According to r²SCAN+D3(BJ), V2S3Se [Pm] has a density of 4.240 g/cm³, a mean nearest-neighbour distance of 2.371 angstrom, a lattice parameter a of 5.554 angstrom, a b of 3.208 angstrom, a lattice parameter c of 6.359 angstrom and a conventional unit cell angle β of 106.7 deg.
At the r²SCAN level, ordered Hf0.5Ti0.5GeO4 [I-4] shows a density of 6.987 g/cm³, a mean nearest-neighbour distance of 1.820 angstrom, a lattice parameter a of 4.776 angstrom, a lattice parameter c of 10.41 angstrom and an average distance from the Ti site to its 8 nearest neighbors of 2.120 angstrom.
According to r²SCAN, WCu5 [C2/m] has a density of 11.27 g/cm³, a mean nearest-neighbour distance of 2.461 angstrom, a lattice parameter a of 8.263 angstrom, a b of 4.223 angstrom, a lattice parameter c of 5.129 angstrom and a conventional unit cell angle β of 124.3 deg.
According to r²SCAN, niobium monohydride [Cccm] has a density of 7.514 g/cm³, a mean nearest-neighbour distance of 1.931 angstrom, a lattice parameter a of 3.501 angstrom, a b of 4.823 angstrom, a lattice parameter c of 4.916 angstrom and an average distance from the Nb site to its 4 nearest neighbors of 1.931 angstrom. Experiment gives NbH (phase not stated) a density of 7.6 g/cm³.
At the r²SCAN+D3(BJ) level, ordered Nb2Te0.75Se0.25 [I4mm] shows a density of 7.976 g/cm³, a mean nearest-neighbour distance of 2.796 angstrom, a lattice parameter a of 4.872 angstrom, a lattice parameter c of 21.14 angstrom, an average distance from Se to its 5 nearest neighbors of 2.693 angstrom and an average distance from Te to its 5 nearest neighbors of 2.883 angstrom.
According to r²SCAN, KLiMgS2 [I-4m2] has a density of 2.017 g/cm³, a mean nearest-neighbour distance of 2.653 angstrom, a lattice parameter a of 4.082 angstrom, a lattice parameter c of 13.29 angstrom and an average distance from the K site to its 20 nearest neighbors of 3.777 angstrom.
At the r²SCAN level, AgCuCdSnS4 [I-4] shows a density of 4.834 g/cm³, a mean nearest-neighbour distance of 2.389 angstrom, a lattice parameter a of 5.576 angstrom, a lattice parameter c of 11.73 angstrom and an average distance from S to its 4 nearest neighbors of 2.460 angstrom.
According to r²SCAN, cadmium pyroarsenate [C2/c] has a density of 5.344 g/cm³, a mean nearest-neighbour distance of 1.781 angstrom, a b of 9.075 angstrom, a lattice parameter c of 9.738 angstrom, a conventional unit cell angle β of 101.7 deg and an average distance from Cd to its 5 nearest neighbors of 2.281 angstrom.
At the r²SCAN level, ZnCd2Al3Bi3Se3 [Cm] shows a density of 5.816 g/cm³, a mean nearest-neighbour distance of 2.563 angstrom, a lattice parameter a of 7.592 angstrom, a b of 13.16 angstrom, a lattice parameter c of 7.496 angstrom and a conventional unit cell angle β of 109.7 deg.
According to r²SCAN, Mo2IrNiCu2Al2 [P-4m2] has a density of 9.625 g/cm³, a mean nearest-neighbour distance of 2.583 angstrom, a lattice parameter a of 4.057 angstrom, a lattice parameter c of 6.540 angstrom and an average distance from the Mo site to its 14 nearest neighbors of 2.776 angstrom.
According to GGA-PBEsol, W2RhAg [I4/mmm] has a density of 15.91 g/cm³, a mean nearest-neighbour distance of 2.693 angstrom, a lattice parameter a of 3.809 angstrom, a lattice parameter c of 8.325 angstrom and an average distance from the Ag site to its 12 nearest neighbors of 2.778 angstrom.
At the r²SCAN level, ordered In0.25Ga0.75P0.75Sb0.25 [R3m] shows a density of 4.720 g/cm³, a mean nearest-neighbour distance of 2.424 angstrom, a lattice parameter a of 4.056 angstrom, a lattice parameter c of 39.91 angstrom and an average distance from the Ga site to its 4 nearest neighbors of 2.477 angstrom.